Simulation summary

crystal  case  theory  remark  result
silicon (100) surface in the 2×1 reconstruction with one hydrogen atom bonded to each dimer atom  surface Si atom (bonded to H and 2 Si, and to O of the adsorbate; 0.1 Å above the adsorbate-free surface's top heavy atom) beside reacted EtCOOH (inserted into a surface Si-Si bond), adsorbed at an areal density of 0.85/nm²  r²SCAN on r²SCAN+rVV10 geometries  other products may be lower  Bader charge on Si in the ground state 1.46 e; net Bader charge of the core-ionized silicon atom, core-hole charge included 0.47 e
TMS-functionalized α-cristobalite SiO₂(101) with 2.4 O-TMS and 2.4 OH per nm²  surface Si atom (bonded to O and 2 C, and to O of the adsorbate; 1.4 Å below the adsorbate-free surface's top heavy atom) beside reacted acetylacetone (enol) (turned into C6H11O2 (with CH3 from the slab, on Si)), adsorbed at an areal density of 0.61/nm²  r²SCAN on r²SCAN+rVV10 geometries  one of several forms of this termination; other products may be lower  Bader charge on Si in the ground state 3.00 e; net Bader charge of the core-ionized silicon atom, core-hole charge included 2.58 e
NH₂/NH-terminated β-Si₃N₄(0001) with 6.0 NH₂ nm⁻² and 6.0 NH nm⁻²  Si atom (in C4H12NSi; bonded to N and 2 C, and to N of the surface) of the adsorbed product of the step N-H* + SiMe2(NMe2)2 → N-SiMe2(NMe2)* + HNMe2, adsorbed at an areal density of 0.67/nm²  r²SCAN on r²SCAN+rVV10 geometries  the product may have lower forms  Bader charge on Si in the ground state 2.95 e; net Bader charge of the core-ionized silicon atom, core-hole charge included 2.49 e; Bader electrons gained by the adsorbate upon core-hole creation (overestimates the charge transfer) 0.30